Computed values

Compound & Case & Functional & Remark & Ground-state IAO charge of Si [e] \\
\hline
orthorhombic Hf$_{0.5}$Zr$_{0.5}$O$_{2}$(100) slab supported on non-crystalline SiO$_{2}$ & Si atom (bonded to 4 O at 1.58 to 1.69 Å; 3.2 Å from the defect's centre; 1.0 Å into the amorphous SiO2 from the interface) at an O vacancy with added Cl (charge +3; 0.5 Å into the amorphous SiO2 from the interface) in a stack & HSE06 & one small model of the interface; the alloy is an ordered stand-in & 1.76 \\
Hf$_{0.5}$Zr$_{0.5}$O$_{2}$/SiO$_{2}$/Si(001) & Si atom (bonded to 4 O at 1.59 to 1.77 Å; 2.9 Å from the defect's centre; 1.5 Å into the amorphous SiO2 from the Si/SiO2 interface at the channel's lower face) at an O vacancy (charge +2; 2.3 Å into the amorphous SiO2 from the SiO2/Hf0.5Zr0.5O2 interface nearest the channel's lower face) in a stack & HSE06 & one small model of the interface; includes a wider rearrangement of the stack; atoms move off their sites & 1.82 \\
SiO$_{2}$-on-Si$_{3}$N$_{4}$ structure & Si atom (bonded to 3 O at 1.56 Å; 2.2 Å from the defect's centre; 4.4 Å into the amorphous SiO2 from the other interface) at an O vacancy (charge +2; 5.2 Å into the amorphous SiO2 from the interface) in a stack & HSE06 & one small model of the interface & 1.91 \\
SiO$_{2}$/4H-SiC(11$\bar{2}$0) interface & added Si atom (bonded to 1 C at 1.98 Å and 3 Si at 2.18 to 2.32 Å; 2.0 Å into the 4H-SiC from the interface) at Si on C's site (charge 0; 2.0 Å into the 4H-SiC from the interface) in a stack & HSE06 & one small model of the interface & 0.07 \\
pseudomorphic Si0.5Ge0.5 on Si(001) & Si atom (bonded to 2 Si at 2.34 to 2.35 Å and 2 Ge at 2.38 to 2.44 Å; 3.9 Å from the defect's centre; 4.9 Å into the Si0.5Ge0.5 from the interface) at a Si vacancy (charge -2; 7.7 Å into the Si0.5Ge0.5 from the interface) in a stack & HSE06 & one small model of the interface; not converged with the cell's size & -0.01 \\
Al2O3 on 4H-SiC(0001) & Si atom (bonded to 1 H at 1.79 Å and 4 C at 1.90 to 1.95 Å; bonded to the added H; 5.8 Å into the 4H-SiC from the interface at the Si face (0001) of 4H-SiC) at interstitial H (charge -1; 5.2 Å into the 4H-SiC from the interface at the Si face (0001) of 4H-SiC) in a stack & HSE06 & one small model of the interface & 1.06 \\
1.5% biaxially compressed SiO$_{2}$/Si(001) & Si atom (bonded to 4 Si at 2.35 to 2.56 Å; 3.5 Å from the defect's centre; 7.6 Å into the Si from the interface) at a Si vacancy (charge 0; 7.7 Å into the Si from the interface) in a stack & HSE06 & one small model of the interface & 0.00 \\